Simulation summary

Formula, Space group, System, Method, Remark, Result
monoclinic Rh14Cu6Sn9, C2/m, -, r2SCAN, -, volume per atom 15.4 Å³/atom
rhombohedral Ba3SbI3, R3c, -, r2SCAN+rVV10, -, volume per atom 42.0 Å³/atom
tetragonal Th2ZnAs2O2, P-4m2, -, r2SCAN, -, volume per atom 19.2 Å³/atom
(100) tetragonal LaAuSb2 surface, P4/nmm, -, r2SCAN+rVV10, -, work function 3.84 eV
LaTaO2F4, I4/m, -, HSE06, -, calculated Eg^dir 5.28 eV
"TiN(001) surface with an additional 1 N, 1 O and 2 H (configuration 775734)", -, -, r2SCAN, -, E_rel (start = 0) -0.56 eV
Ge_(1−x)Si_x (x = 10%) doped with 10^15.2 cm⁻³ Ga and grown at 425 °C, -, -, VASP (PBEsol with hybrid band edges), -, common logarithm of the number of holes per cubic centimeter 15.20; acceptor level EA 0.0117 eV
tetragonal GaAsO4, P-421m, "gap: HSE06, wavelength: 589, thickness: 500", r2SCAN+rVV10, -, calculated Kane energy EP of the lowest direct interband transition 0.00 eV
(001) tetragonal ScV4 surface, P4/nmm, -, PBE, -, work function 3.10 eV
LaCuSe2, P21/c, interstitial H, "r2SCAN, against HSE06's band edges", -, "defect donor level below the conduction band edge 1.04 eV; acceptor level of interstitial hydrogen above the valence-band maximum 0.74 eV; ionization energy of the deepest defect level, measured from the nearer band edge 0.74 eV"
Cu3Au-type Pt3Pb, -, -, r2SCAN+rVV10, -, magnetic moment per atom 0.00 Bohr magnetons per atom
tetragonal CsLiCdS2, I-4m2, -, DD-RSH-CAM with spin-orbit coupling, -, "calculated DD-RSH-CAM direct–fundamental gap difference Eg,dir − Eg 0.00 eV"
(110) cubic ZrTc2Sb surface, Fm-3m, -, RPBE, "on (110), nearest to Tc and Zr", "activation barrier Ea for dissociating gaseous N2 on the surface, calculated with the RPBE functional 0.05 eV"
(110) CsCl-type ThBi surface, -, -, PBE, -, γ_surf 0.66 J m⁻²
cubic TmPd2In, Fm-3m, -, r2SCAN, -, volume per atom 18.7 Å³/atom
trigonal Co2GaGe2, P-3m1, -, PBE, -, volume per atom 14.0 Å³/atom
Zr12P13Se11, Pmm2, -, r2SCAN+rVV10, -, decomposition energy (negative if stable) 49 meV per atom; cohesive energy 5.37 eV atom⁻¹
rhombohedral Zr9Pb2C8, R-3m, -, r2SCAN, -, magnetic moment per atom 0.00 Bohr magnetons per atom
WPt, P4/mmm, -, PBE, -, formation energy -0.17 eV atom⁻¹
cubic RbBaPt4, F-43m, -, r2SCAN+rVV10, -, theoretical density 13.56 g/cm3; decomposition energy (negative if stable) -5 meV per atom; cohesive energy 5.14 eV atom⁻¹; total DOS at the Fermi energy 0.28 per eV per atom
(0001) rhombohedral Ce2Ir5B2 surface, R-3m, -, PBE, -, γ_surf 1.99 J m⁻²
kyawthuite (BiSbO4), C2/c, -, DD-r2SCANH with spin-orbit coupling, -, "smallest vertical gap relative to the band gap Eg, both from DD-r2SCANH 0.09 eV"
trigonal ThAlGeSi, P-3m1, species: H2 O2, r2SCAN, -, energy released on H2 uptake 0.31 eV per molecule; relative mass taken up as H2 in the first step 1.05 %; energy released on O2 uptake 10.86 eV per molecule; relative mass taken up as O2 in the first step 6.7 %
tetragonal BaSiP2, I-42d, -, r2SCAN, -, volume per atom 24.7 Å³/atom
LaCuTe2, Pnma, -, HSE06, -, calculated Eg^dir 1.49 eV
SrAgSF, Ibca, -, HSE06, -, calculated band gap 3.37 eV
MgNi3C, Pm-3m, compare: mixture, PBEsol, -, V_PBEsol 10.73 Å³/atom; PBEsol formation energy -0.165 eV atom⁻¹; maximum local magnetic moment (PBEsol) 0.00 Bohr magnetons
cubic Ta2MoAu, Fm-3m, -, r2SCAN+rVV10, -, formation energy 0.04 eV atom⁻¹
Sr2Ir, I4/mcm, -, PBE, -, volume per atom 30.4 Å³/atom
monoclinic NaAu(IO3)4, C2, -, r2SCAN, -, theoretical density 5.28 g/cm3; decomposition energy (negative if stable) 15 meV per atom; cohesive energy 2.85 eV atom⁻¹
orthorhombic TlOCl, Pmmn, -, r2SCAN+rVV10, -, theoretical density 6.78 g/cm3; decomposition energy (negative if stable) -1 meV per atom; cohesive energy 3.06 eV atom⁻¹
Pd grown at 0.001 ML/s on Pd(100) held at 390 K, -, -, PBE hop and exchange barriers with kinetic Monte Carlo, -, fraction of atoms exchanged into the seed layer 0.0 %